Simulation summary

| compound | space group | case | method | remark | result |
|---|---|---|---|---|---|
| Pb4SnS2Te3 | #12 | (001) plane strained biaxially by -0.5% | DFT (PBEsol) | - | elastic strain energy 0.494 meV per atom; average in-plane stress (tensile positive) -0.508 GPa |
| ditantalum nitride | #162 | under uniaxial strain of +2.4% in the [0001] direction | PET-OMat-S (machine-learned potential) | - | elastic strain energy 6.542 meV per atom; σ (uniaxial, tension positive) 6.595 GPa |
| ordered Ta1.5Nb0.5O5 | #6 | uniaxial [010] strain of +1%, laterally clamped | MACE-MPA-0 (machine-learned potential) | doubtful | elastic strain energy 2.720 meV per atom; σ (uniaxial, tension positive) 6.010 GPa |
| SrHfRu4Si4 | #12 | +1.6% biaxial (010) strain at constant perpendicular cell length | PET-MAD-S 1.6 (machine-learned potential) | - | elastic strain energy 8.401 meV per atom; average in-plane stress (tensile positive) 4.969 GPa |
| SnGe7Si4 | #8 | (010) plane strained biaxially by -1.5% | PET-OMat-S (machine-learned potential) | - | elastic strain energy 4.992 meV per atom; average in-plane stress (tensile positive) -2.267 GPa |
| zinc-blende InP | F-43m | +2.4% biaxial strain in the (110) plane | GFN1-xTB (tight binding) | - | elastic strain energy 10.61 meV per atom; average in-plane stress (tensile positive) 2.648 GPa |
| Mo3ReS8 | #187 | +2% biaxial (0001) strain at constant perpendicular cell length | PBE+D3(BJ) | - | elastic strain energy 7.408 meV per atom; average in-plane stress (tensile positive) 3.909 GPa |
| YScIn2N4 | #10 | under uniaxial strain of -0.5% in the [100] direction | DFT (PBEsol) | - | elastic strain energy 0.292 meV per atom; σ (uniaxial, tension positive) -1.226 GPa |
| MnFeCoNi5 | Pmm2 | +1% biaxial strain in the (001) plane, other dimensions held | MEAM (force field) | - | elastic strain energy 2.787 meV per atom; average in-plane stress (tensile positive) 3.868 GPa |
| ordered Cd0.5Zn0.5O | #115 | uniaxial [100] strain of +1.5%, laterally clamped | DFT (PBE) | - | elastic strain energy 1.127 meV per atom; σ (uniaxial, tension positive) 2.291 GPa |
| Cs3Cl2Br | Immm | -3.6% uniaxial strain along [100] | DFT (PBEsol) | - | elastic strain energy 2.172 meV per atom; σ (uniaxial, tension positive) -0.417 GPa |
| ordered Ga0.75Al0.25As | #8 | (001) plane strained biaxially by -0.5% | MACE-MPA-0 (machine-learned potential) | - | elastic strain energy 0.413 meV per atom; average in-plane stress (tensile positive) -0.565 GPa |
| LaYN2 | #12 | strained +1.5% in shear between [010] and [001] | DFT (PBE) | - | elastic strain energy 1.007 meV per atom; shear stress τ 1.281 GPa |
| ordered Hf0.25Ti0.75O2 | #3 | +2.25% biaxial (001) strain at constant perpendicular cell length | GFN1-xTB (tight binding) | - | elastic strain energy 7.446 meV per atom; average in-plane stress (tensile positive) 5.138 GPa |
| silver copper sulfide | #63 | (001) plane strained biaxially by +3% | DFT (PBEsol) | doubtful: it relaxed to a cell whose proportions differ from the given one's by over 8% | elastic strain energy 13.14 meV per atom; average in-plane stress (tensile positive) 3.955 GPa |
| Na5InGe2 | #11 | uniaxial [100] strain of +1.6%, laterally clamped | DFT (PBEsol) | - | elastic strain energy 0.504 meV per atom; σ (uniaxial, tension positive) 0.442 GPa |
| ordered Hf0.5Zr0.5S2 | #164 | +4.5% biaxial (0001) strain at constant perpendicular cell length | r2SCAN+rVV10 | - | elastic strain energy 45.65 meV per atom; average in-plane stress (tensile positive) 6.700 GPa |
| ordered HfSn0.5Si0.5O4 | #119 | +3% biaxial (001) strain at constant perpendicular cell length | SevenNet-l3i5 (machine-learned potential) | - | elastic strain energy 26.17 meV per atom; average in-plane stress (tensile positive) 10.57 GPa |
| BaSrTi2O6 | R3m | -2.4% biaxial strain in the (0001) plane | rigid-ion Morse (force field) | doubtful | elastic strain energy 18.05 meV per atom; average in-plane stress (tensile positive) -10.10 GPa |
| Na2HCl | #166 | (0001) plane strained biaxially by -2.4% | MACE-MPA-0 (machine-learned potential) | - | elastic strain energy 4.135 meV per atom; average in-plane stress (tensile positive) -1.576 GPa |
| luzonite-type In3GaAs4 | P-43m | -1.5% biaxial strain in the (001) plane | DFT (PBEsol) | - | elastic strain energy 3.156 meV per atom; average in-plane stress (tensile positive) -1.230 GPa |
| Mo2S3Se | - | sheet, -1.2% biaxial strain in its plane | GFN1-xTB (tight binding) | - | elastic strain energy 3.008 meV per atom; mean normal membrane stress (tension positive) -1.308 N/m |
| cubic cesium tin iodide | #221 | (111) plane strained biaxially by -1.6% | DFT (PBEsol) | doubtful | elastic strain energy 1.543 meV per atom |
| ordered Ga0.75Al0.25N | #6 | (001) plane strained biaxially by -1.5% | DFT (PBEsol) | - | elastic strain energy 6.334 meV per atom; average in-plane stress (tensile positive) -6.030 GPa |